the step in which adsorbed CH2CH and adsorbed O react to give adsorbed C2H2 and adsorbed OH on Mo(111) was studied in harmonic transition-state theory on rev-vdW-DF2 (remark: this method missed its lab check on barriers), where its log10 of the forward rate constant in s⁻¹ at 200 °C, per site at unit coverages equals 3.3, its log10 of the forward rate constant in s⁻¹ at 300 °C, per site at unit coverages equals 5.0, its log10 of the forward rate constant in s⁻¹ at 400 °C, per site at unit coverages equals 6.3 and its log10 of the site-normalized backward rate constant in s⁻¹ at unit coverages, 300 °C equals 2.7.

Within harmonic transition-state theory on RPBE//rev-vdW-DF2, the carbon-depositing step CCHCCHC* → CHCCHC* + C* on the (111) face of rhodium is found to have a log₁₀ of the forward rate constant k_f (s⁻¹) at 200 °C of 0.7, a log₁₀ of the forward rate constant k_f (s⁻¹) at 300 °C of 2.9, a log₁₀ of the forward rate constant k_f (s⁻¹) at 400 °C of 4.5 and a log10 of the site-normalized backward rate constant in s⁻¹ at unit coverages, 300 °C of 2.6.

the reaction Ru(dmpd)2* + H* → Ru(dmpd)* + Hdmpd* on Ru(0001) (Hdmpd: 2,4-dimethyl-1,3-pentadiene, dmpd: 2,4-dimethylpentadienyl) was studied in harmonic transition-state theory on RPBE//rev-vdW-DF2 (remark: the saddle is only one stage's, and another may be higher; DFT didn't follow the whole path), where its log10 of the forward rate constant in s⁻¹ at 200 °C, per site at unit coverages equals 0.6, its log10 of the forward rate constant in s⁻¹ at 300 °C, per site at unit coverages equals 2.9, its log10 of the forward rate constant in s⁻¹ at 400 °C, per site at unit coverages equals 4.4 and its log10 of the site-normalized backward rate constant in s⁻¹ at unit coverages, 300 °C equals -11.7.

Within harmonic transition-state theory on optB88-vdW//rev-vdW-DF2, the reaction MoO2(NH)Br* + H* → MoO2(NH)* + HBr* on Mo/N-terminated β-Mo2N(001) (remark: the same calculation in rev-vdW-DF2 missed its lab check on barriers; the program warned about an electronic state; only an estimate, as no saddle converged) is found to have a log10 of the forward rate constant in s⁻¹ at 200 °C, per site at unit coverages of -15.7, a log10 of the forward rate constant in s⁻¹ at 300 °C, per site at unit coverages of -10.3 and a log10 of the forward rate constant in s⁻¹ at 400 °C, per site at unit coverages of -6.6.

Within harmonic transition-state theory on optB88-vdW//rev-vdW-DF2, the decomposition step of surface-bound cyclic CCH(O)CH2CH2CCHCH2CH2 to cyclic CCH(O)CH2CH2CCHCH2CH plus adsorbed H on Ir(111) (remark: the same calculation in rev-vdW-DF2 missed its lab check on barriers) is found to have a log₁₀ of the forward rate constant k_f (s⁻¹) at 200 °C of 11.3, a log₁₀ of the forward rate constant k_f (s⁻¹) at 300 °C of 11.6, a log₁₀ of the forward rate constant k_f (s⁻¹) at 400 °C of 11.9 and a log10 of the site-normalized backward rate constant in s⁻¹ at unit coverages, 300 °C of 5.6.

SiH3* → SiH2* + H* on the Mo/Si-terminated (110) surface of tetragonal MoSi2 was studied in harmonic transition-state theory on r²SCAN+rVV10//rev-vdW-DF2 (remark: the same calculation in rev-vdW-DF2 missed its lab check on barriers), where its log₁₀ of the forward rate constant k_f (s⁻¹) at 200 °C equals 11.4, its log₁₀ of the forward rate constant k_f (s⁻¹) at 300 °C equals 11.8, its log₁₀ of the forward rate constant k_f (s⁻¹) at 400 °C equals 12.0 and its log10 of the site-normalized backward rate constant in s⁻¹ at unit coverages, 300 °C equals 7.9.

the dissociation of adsorbed SiH3Cl into adsorbed SiH2Cl and H on Si/Ti-terminated C54 TiSi2(131) (a < b < c setting) was studied in harmonic transition-state theory on optB88-vdW//rev-vdW-DF2 (remark: the same calculation in rev-vdW-DF2 missed its lab check on barriers; it probably has a faster way to split), where its log₁₀ of the forward rate constant k_f (s⁻¹) at 200 °C equals 13.0, its log₁₀ of the forward rate constant k_f (s⁻¹) at 300 °C equals 13.0, its log₁₀ of the forward rate constant k_f (s⁻¹) at 400 °C equals 13.0, its log10 of the site-normalized backward rate constant in s⁻¹ at unit coverages, 300 °C equals 11.2 and its log10 of the fraction of gas-phase collisions with the surface that lead to reaction at 300 °C equals 0.0.

the NiSi(010) surface step CH2C(CH)N(ad) → CH2CCH(ad) + N(ad) (Ni/Si-terminated, cell edges b < a < c) was studied in harmonic transition-state theory on rev-vdW-DF2 (remark: this method missed its lab check on barriers), where its log₁₀ of the forward rate constant k_f (s⁻¹) at 200 °C equals -0.6, its log₁₀ of the forward rate constant k_f (s⁻¹) at 300 °C equals 1.9, its log₁₀ of the forward rate constant k_f (s⁻¹) at 400 °C equals 3.7 and its log10 of the site-normalized backward rate constant in s⁻¹ at unit coverages, 300 °C equals -6.0.

the reaction AlH2(acac)* → AlH(acac)* + H* on Al-terminated θ-CuAl2(001) (acac: acetylacetonate) was studied in harmonic transition-state theory on r²SCAN+rVV10//rev-vdW-DF2 (remark: the same calculation in rev-vdW-DF2 missed its lab check on barriers; the surface itself rearranges), where its log₁₀ of the forward rate constant k_f (s⁻¹) at 200 °C equals 5.0, its log₁₀ of the forward rate constant k_f (s⁻¹) at 300 °C equals 6.4, its log₁₀ of the forward rate constant k_f (s⁻¹) at 400 °C equals 7.4 and its log10 of the site-normalized backward rate constant in s⁻¹ at unit coverages, 300 °C equals 8.7.